DFT results

Task: estimate the GLLB-SC result for MoWO6 [P4mm] (+2.4% biaxial strain in the (110) plane) (remark: doubtful: the cells may differ in a second way, such as a distortion that only some of them made, so their differences needn't come from the stated change).
Answer: hole mass (harmonic mean over directions) 3.098 m_e

Q: What does PBE give for HfW2TiO8 [Cmmm] (+0.5% [001] uniaxial strain)?
A: The volume is 11.6 Å³/atom.

Q: What does PBEsol give for GeSi4C [P3m1]?
A: The density of states within about 0.2 eV of the Fermi level is 0.067 states/eV per atom.

Task: estimate the PBE result for LiNd2AgSb4 [P-4m2].
Answer: volume 25.7 Å³/atom

Task: estimate the PBEsol result for Ta6GaPb [Pm-3].
Answer: density of states within about 0.2 eV of the Fermi level 1.336 states/eV per atom

Task: estimate the r²SCAN result for Mg2TlZn [F-43m].
Answer: volume 21.3 Å³/atom

Q: What does PBEsol give for Co3PtSi4 [R3] (+3.38% shear, axes [11-20] and [0001])?
A: The density of states within about 0.2 eV of the Fermi level is 0.432 states/eV per atom, the energy relative to the unstrained cell is 3.401 meV/atom and the shear stress is 2.745 GPa.

Q: What does r²SCAN give for TiGa3O6 [R3] (on the lattice of TiIn3O6)?
A: The calculated band gap is 0.00 eV.